Compound; Space group; Method; Result
Ni₂RhS₄; Imma; r²SCAN; "shortest Ni–S bond length 2.17 Å; shortest Rh–S bond length 2.34 Å"
Na2CuF5; Imm2; r²SCAN; electron effective mass 2.90 mₑ
Ca₃La₂Y₂; Cmmm; r²SCAN; V/N 38.8 Å3/atom
Fr₂AmO₄; I4/mmm; r²SCAN; electron effective mass 4.20 mₑ